First-principles data

Task: estimate the PBEsol result for LiAlSnPbO$_6$ (No. 146).
Answer: elastic constant C$_{44}$ 65.44 GPa, highest Γ-point phonon frequency of the simulation cell 634.5 cm^-1, mixing energy relative to LiAlPb$_2$O$_6$ and LiAlSn$_2$O$_6$ in the R3 structure -2.890 meV atom⁻¹, Poisson's ratio (Voigt–Reuss–Hill average) 0.237, v$_L$ (polycrystal) 5.577 km s⁻¹ and isotropic aggregate V$_S$ 3.273 km s⁻¹

Q: What does optB88-vdW give for Fr$_2$AgBiCl$_6$ (No. 225)?
A: The m$_e$* is 0.37 m_e.

Task: estimate the PBEsol result for Y$_3$PdAg$_2$ (No. 123).
Answer: lowest zone-center optical phonon frequency (negative if imaginary) 59.79 cm^-1

Q: What does r2SCAN give for KTlIn$_2$F$_4$ (No. 6)?
A: The orientationally averaged electronic relative permittivity ε$_r$,∞ is 5.547 and the static refractive index n(0) averaged over directions is 2.355.

Q: What does HSE06 give for rhombohedral barium titanate (under 15 GPa)?
A: The calculated energy band gap is 3.41 eV.
In experiments on BaTiO3 (tetragonal perovskite) at ambient pressure, the band gap is 3.2 eV (approximate value).

Task: estimate the OFR2 result for CdIr$_2$Sn$_2$ (No. 164) (biaxially strained by +1% in the (0001) plane).
Answer: density of states N(E) averaged over approximately E$_F$ ± 0.2 eV 0.438 states/eV per atom, E$_{strained}$ − E$_{unstrained}$ 1.848 meV atom⁻¹ and mean in-plane stress (negative in compression) 1.969 GPa

Q: What does HSE06+BSE give for AlSCl (P3m1) (+1% uniaxial strain along [1-100])?
A: The ground-state direct-exciton binding energy is 0.439 eV, the first bright exciton energy E$_X$ is 4.589 eV and the refractive index n at 589 nm with electron-hole interaction is 2.080.

Q: What does PET-OMAD-S (machine-learned potential) give for Rb$_2$Mg$_2$PAs (No. 99)?
A: The lowest zone-center optical phonon frequency (negative if imaginary) is 70.28 cm^-1.